crystal; case; method; remark; shortest Co-Al distance (adsorbate Co, surface Al) [Å]; shortest bond from adsorbate Co to surface Co [Å]; shortest C-Co distance (adsorbate C, surface Co) [Å]; shortest C-Al distance (adsorbate C, surface Al) [Å]; shortest H-Co distance (adsorbate H, surface Co) [Å]; shortest N-Al distance (adsorbate N, surface Al) [Å]
Co(CH3C(CH2)CH3)(tmeda)Cl adsorbed on Al/Co-terminated CoAl(110); tmeda: tetramethylethylenediamine; rev-vdW-DF2; a bond is so stretched that an adsorbate may be little more than its pieces; 2.38; 2.72; 2.07; 2.36; 1.67; 2.46